Q: What does r2SCAN give for TaCuGe2 (P4/nmm)?
A: The 450 nm reflectance is 53 %, the 550 nm reflectance is 54 %, the 633 nm reflectance is 56 % and the 650 nm reflectance is 57 %.

Q: What does r2SCAN give for Ca2Ir4PtB4 (Fmmm)?
A: The 450 nm reflectance is 44 %, the 550 nm reflectance is 51 %, the 633 nm reflectance is 57 % and the 650 nm reflectance is 58 %.

Q: What does r2SCAN give for SrNiPdIn5 (Imm2)?
A: The 450 nm reflectance is 56 %, the 550 nm reflectance is 61 %, the 633 nm reflectance is 62 % and the 650 nm reflectance is 63 %.

Task: estimate the r2SCAN result for Ca2PdGe (Amm2).
Answer: 450 nm reflectance 41 %, 550 nm reflectance 48 %, 633 nm reflectance 55 % and 650 nm reflectance 54 %

Task: estimate the r2SCAN+rVV10 result for AgGaTe2 (R3m).
Answer: 450 nm reflectance 30 %, 550 nm reflectance 26 %, 633 nm reflectance 25 % and 650 nm reflectance 25 %

Task: estimate the r2SCAN result for La2AuC2 (C2/c).
Answer: 450 nm reflectance 19 %, 550 nm reflectance 45 %, 633 nm reflectance 52 % and 650 nm reflectance 52 %

Task: estimate the r2SCAN result for HfZr2Ni4P4 (Pm).
Answer: 450 nm reflectance 47 %, 550 nm reflectance 50 %, 633 nm reflectance 49 % and 650 nm reflectance 50 %

Q: What does r2SCAN give for LaNi2Al2 (Fddd)?
A: The 450 nm reflectance is 48 %, the 550 nm reflectance is 48 %, the 633 nm reflectance is 52 % and the 650 nm reflectance is 54 %.

Q: What does r2SCAN give for La2Pt3CuP4 (P-4m2)?
A: The 450 nm reflectance is 45 %, the 550 nm reflectance is 40 %, the 633 nm reflectance is 41 % and the 650 nm reflectance is 41 %.

Task: estimate the r2SCAN result for LaHfGe3 (P63/mmc).
Answer: 450 nm reflectance 51 %, 550 nm reflectance 51 %, 633 nm reflectance 52 % and 650 nm reflectance 50 %

Task: estimate the r2SCAN result for Hf2Zr3TaN6 (C2/m).
Answer: 450 nm reflectance 80 %, 550 nm reflectance 89 %, 633 nm reflectance 92 % and 650 nm reflectance 92 %

Task: estimate the r2SCAN result for SrW6S8 (R-3).
Answer: 450 nm reflectance 40 %, 550 nm reflectance 39 %, 633 nm reflectance 35 % and 650 nm reflectance 34 %